According to HSE12, orthorhombic Fe3Al2B2 [Cmmm, No. 65] has a net magnetic moment of 0.6 μB per atom.
At the HSE level, trigonal U3O8 [P-31m, No. 162] (remark: doubtful) shows a density of states within about 0.4 eV of the Fermi level of 0.223 states/eV per atom and a spin polarisation near the Fermi level of 100 %.
At the AM05 level, a (111)-oriented L12 PtCu3 surface (film 4.2 angstroms in thickness) shows a work function of 5.1 eV.
At the HSE level, Hf substituting for V in C15 TaV2 [Fd-3m] (1 in 16) shows a density of states within about 0.4 eV of the Fermi level of 0.846 states/eV per atom.
At the GGA-PBEsol level, the (010) surface of MgCdS2 [Pmmn] (10.6 Å film) shows an ionization potential of 5.4 eV.
According to HSE, the point defect V_I^× in a sheet of CuI (supercell of 36 atoms) has an electron affinity of 5.0 eV.
According to HSE, BaO2F [R3m] (remark: doubtful: the cells may be in different spin or electronic states, so their differences needn't come from the stated change) has a density of states within about 0.4 eV of the Fermi level of 0.716 states/eV per atom.
At the GGA-PBEsol level, tetragonal Nb2Ir2GaSb [I-42d, No. 122] (remark: doubtful: the gap is so narrow that the bands may be inverted) shows a hole mass (harmonic mean over directions) of 0.358 m_e.
At the PET-OMat-S (machine-learned potential) level, a neutral Ni-on-Ti antisite in Ti2NiZn5 [I4/mmm] (32-atom cell, from the pure elements) shows a formation energy of 0.5 eV.
At the mBEEF level, the point defect O_i^× in trigonal SnSi7Ge8 [P3m1, No. 156] (pure-element reservoirs, 32-atom supercell) (remark: doubtful: it includes the strain energy of another functional's geometry) shows a formation energy of -2.4 eV.
According to MS-PBEl, the point defect Y_Bi in rhombohedral BiFeO3 [R3c, No. 161] (on 1 of 8 sublattice sites) has a net spin moment of the cell of 0.000 μB and a largest spin moment on one atom of 3.922 μB.
According to TM, monoclinic HfZr3Ta2W2Si4 [Pm, No. 6] (remark: doubtful: it includes the strain energy of another functional's geometry) has a formation energy of -0.8 eV per atom.
At the HSE level, a (111)-oriented cubic Ba2Sr6Au surface [Fm-3m, No. 225] (film 7.0 angstroms in thickness) (remark: doubtful) shows a density of states within about 0.2 eV of the Fermi level of 0.908 states/eV per atom.
According to HSE, a (10-10) film of Zr6PdSe2 (about 13 Å thick, orientation given in the ordered crystal's axes, with hafnium in place of the outermost zirconium) has a computed band gap of 0.0 eV.
At the r²SCAN level, the point defect V_Sc^× (13-fold site) in monoclinic Sc5Pd4Ge6 [C2/m, No. 12] (supercell of 30 atoms) shows a mean outward shift of the defect site's first shell of neighbours of -0.029 Å and a largest shift of a host atom of 0.210 Å.
At the r²SCAN-L level, the point defect Bi_Se (next to 6 Pb) in monoclinic Pb4SnS3Se2 [Cm, No. 8] (on 1 of 6 sublattice sites) (remark: doubtful: it includes the strain energy of another functional's geometry) shows a substitution energy of 2.5 eV.
According to HSE, MgZn2N2 [P-3m1] has a computed smallest direct gap of 1.473 eV.
According to r²SCAN, tetragonal TaNb4Ga3 [I4/mcm, No. 140] has a lattice constant a of 10.27 Å, a lattice constant c of 5.104 Å, a density of 9.401 g/cm³, a mean distance to the nearest neighbour of 2.678 Å and a shortest distance between two atoms of 2.552 Å.
At the PET-MAD-S 1.6 (machine-learned potential) level, the (100) surface of Fr2HgF2Cl2 [I4/mmm] (12.4 Å film) shows a surface energy of 0.3 J/m².
At the OFR2 level, orthorhombic Zr4Ti2Ge3 [Amm2, No. 38] (remark: doubtful: it includes the strain energy of another functional's geometry) shows an energy of mixing from Zr2Ge and Ti2Ge in the P-62m structure of 113.0 meV/atom.
At the DFT-LDA level, a (010)-oriented monoclinic SrBiO2Cl surface [P21/m, No. 11] (film 4.2 angstroms in thickness) shows an ionization potential of 6.2 eV.
At the r²SCAN level, a (110)-oriented cubic RuRhAl2 surface [Fm-3m, No. 225] (film 8.4 angstroms in thickness) shows a surface energy of 2.4 J/m².
According to GGA-PBEsol, the point defect V_Co^× (site 3 of 4) in monoclinic Zr3Co8Ni [Cm, No. 8] (pure-element reservoirs, 36-atom supercell) (remark: doubtful: it relaxed to a cell whose proportions differ from the given one's by over 8%) has a formation energy of 2.0 eV.
At the optB86b-vdW level, monoclinic Mg3SnSTeSe2 [Cm, No. 8] shows an onset of strong absorption (10 per μm) of 1.877 eV, a reflectance at 589 nm of 41.14 %, a refractive index at 589 nm of 4.236, an extinction coefficient at 589 nm of 1.171, a refractive index at 193 nm of 1.817 and an extinction coefficient at 193 nm of 2.216.